HSE06 predicts that a vacancy on the gallium sublattice complexed with a tellurium substitutional on arsenic (V_Ga–Te_As) in zinc-blende gallium arsenide (net charge -1, electron spin 1/2, roughly Cs local symmetry) (remark: sensitive to the k-mesh) has a combined contribution of all arsenic atoms to the net spin magnetisation of 0.86 electrons, a combined contribution of all gallium atoms to the net spin magnetisation of 0.13 electrons and a combined contribution of all tellurium atoms to the net spin magnetisation of 0.01 electrons.